DFT results

Crystal  Case  Theory  Remark  Result
gas-phase reaction MoOI3 → MoI3 + O  -  a collision-limit estimate on r²SCAN-D4//PBE0-D3(BJ) with Lindemann falloff  not checked against measurements  log10 of an upper bound on the rate constant in s⁻¹ (300 °C, in 100 Pa of N2) -39.8
clean (111) surface of rhodium  O atom (in C4O4W; bonded to C, and to Rh of the surface) of reacted W(CO)6 (split into C4O4W (on Rh) and 2 × CO (on Rh)), adsorbate coverage of 1.01 per nm²  RPBE ΔSCF on r²SCAN+rVV10 geometries  its lab check passed, but had no case like this; other products may be lower  core-level O 1s binding energy (from the Fermi level, calibrated to one measured line) 531.10 eV
amorphous InGaO_x (In/Ga = 1/1)  Ga atom (neighbours O at 1.84, 1.88, 1.90 and 2.08 Å; nearest metal Ga at 2.85 Å; 2.0 Å from the defect) at an O vacancy (charge +1; the missing O was bonded to 1 In and 2 Ga; nearest metals Ga at 1.7 Å, Ga at 2.0 Å, In at 2.3 Å, In at 3.5 Å and In at 3.5 Å)  r²SCAN  not checked against measurements; a learned potential made the glass; this method's Ga and In couplings were 30 to 70% too small in two measured radicals; the isotropic part lacks core polarization; this form is never the stable one in HSE06  isotropic ⁶⁹Ga hyperfine coupling 775 MHz; principal ⁶⁹Ga hyperfine value (smallest in size) 740 MHz; principal ⁶⁹Ga hyperfine value (middle in size) 743 MHz; principal ⁶⁹Ga hyperfine value (largest in size) 842 MHz
amorphous HfO2 film surface with an areal OH density of 6.7/nm²  reaction BuCCH → C6H9* + H* (by C-H scission; BuCCH = 1-hexyne), at a gas pressure of 10 Pa, in a 1.19 nm² simulation cell  transition-state theory on ωB97M-V//r²SCAN+rVV10  r2SCAN+rVV10 missed its lab check on sticking probabilities; one patch of a glass that a learned potential made; with estimated vibrations  log10 of the rate constant of the reaction from the adsorbed state in s⁻¹ (250 °C) -0.7
gaseous InClI2  name: chlorodiiodoindium  ωB97M-V//ωB97X-D3(BJ)  not checked against measurements; probably a little low, as the bonds to iodine come out too short  vertical electron affinity 1.15 eV; anion vertical detachment energy 3.24 eV
Mn at the Cu(111)‖3C-SiC(111) coincidence interface, SiC being Si-terminated  on the most open Cu position, 1 solute per 0.72 nm², 13:9 surface-cell ratio, 13.9° in-plane rotation, SiC under -1.4% and -1.4% strain  r²SCAN  not checked against measurements; an idealized interface, with no sites tried inside the SiC  segregation energy from a substitutional site in bulk Cu (negative if bound) -0.04 eV
a Si dangling bond (backed by three C) near the interface of Al2O3 on 4H-SiC(0001)  0.9 Å into the 4H-SiC from interface 1, the Si face, (0001), of 4H-SiC against Al2O3, total charge 0, reaction: Si• + H2 → Si-H + H  HISS  one path at one site in one model; the same calculation in HSE06 missed its lab check  energy of the initial state relative to the neutral dangling bond alone and H2 in the gas 0.90 eV; reaction energy from separated reactants to separated products 0.69 eV
oxygen vacancy (V_O) in the vicinity of the Si4O5N2/Si(001) interface  0.8 Å into the amorphous Si4O5N2 from interface 1, total charge 0, reaction: among the atoms of Si-Si + H2, a step that breaks H-H and forms Si-H and Si-H  HISS  one path at one site in one model; not checked against measurements  reaction energy (final less initial state) -2.50 eV